Q: What does r²SCAN give for ZrTa3N6 (Ia-3)?
A: The ΔHf is -1.37 eV per atom.

Task: estimate the r²SCAN+rVV10 result for Ca1 La2 Te4 (213) (I-42d, No. 122).
Answer: surface energy 0.66 J m⁻²